Computed values

formula; space group; case; theory; remark; energy difference ΔE with respect to the P3m1 arrangement having 12% dissimilar-atom pairs [meV/atom]
Mg3Zn5O8; P3m1; P3m1 order with 25% unlike pairs; PBE+D3(BJ); doubtful: it includes the strain energy of another functional's geometry; -1.136